Calculated properties

With r²SCAN, we obtain for Bi₂CrTi₄ in I4/mcm a volume of 20.2 Å³/atom.

Calculations on Hg2MnTi2S6 in C2/m with r²SCAN+rVV10 yield a volume of 22.8 Å³/atom.

Calculations on NbPtRhRu in Pmmm with r²SCAN yield a volume of 14.8 Å³/atom.

Calculations on Y6CuSe3S2 in C2/m with r²SCAN yield a volume of 23.0 Å³/atom.